Computed values

Formula	Space group	System	Functional	Remark	Result
BaMn2As2O	P4/mmm	uud state	MS-B86bl	-	density of states N(E) averaged over approximately E_F ± 0.4 eV 0.448 states/eV per atom; electron spin polarization in an energy window around E_F -3.71 %; maximum atom-resolved spin moment 3.477 Bohr magnetons; energy difference ΔE with respect to the FM-initialised solution 5.829 meV per Mn atom
Pd4CoCu3O8	R-3m	-	BEEF-vdW	-	density of states N(E) averaged over approximately E_F ± 0.4 eV 0.681 states/eV per atom; electron spin polarization in an energy window around E_F -6.52 %; maximum atom-resolved spin moment 0.337 Bohr magnetons
Al6N4PAs	P3m1	fixed Ga6N4PAs cell	optB88-vdW	-	density of states N(E) averaged over approximately E_F ± 0.4 eV 0.076 states/eV per atom
copper indium antimonide (CuIn6Sb2)	P-6	-	r²SCAN	-	density of states N(E) averaged over approximately E_F ± 0.4 eV 0.429 states/eV per atom; relative energy taking the P-62m atomic ordering with 50% unlike-species pairs as zero 21.75 meV/atom
MnRuPt6	Fm-3m	-	r²SCAN	doubtful	density of states N(E) averaged over approximately E_F ± 0.4 eV 0.888 states/eV per atom
plutonium germanide (PuGe)	Pnma	-	LDA	-	density of states N(E) averaged over approximately E_F ± 0.4 eV 2.467 states/eV per atom; electron spin polarization in an energy window around E_F 75.98 %; maximum atom-resolved spin moment 4.893 Bohr magnetons
V-Al-Fe compound VAl2Fe	Cccm	-	PBEsol	-	density of states N(E) averaged over approximately E_F ± 0.4 eV 0.886 states/eV per atom; electron spin polarization in an energy window around E_F -4.36 %; maximum atom-resolved spin moment 1.682 Bohr magnetons; total energy with respect to the I4/mmm-ordered phase 6.307 meV/atom
Nb4Mn4Ni4Al3Ga	P-43m	-	HISS	-	density of states N(E) averaged over approximately E_F ± 0.4 eV 0.477 states/eV per atom
silver gold oxide (AgAu3O4)	P-1	ordered, space group P-1, 46% unlike pairs	PBEsol	-	density of states N(E) averaged over approximately E_F ± 0.4 eV 0.268 states/eV per atom
In-Ni compound InNi4	Immm	NM calculation	BLYP	-	density of states N(E) averaged over approximately E_F ± 0.4 eV 1.528 states/eV per atom
ScIn2SiS2	C2/c	-	r²SCAN	-	density of states N(E) averaged over approximately E_F ± 0.4 eV 0.239 states/eV per atom
LaCuN3	R-3m	on the lattice of LaCuO3	AM05	-	density of states N(E) averaged over approximately E_F ± 0.4 eV 0.698 states/eV per atom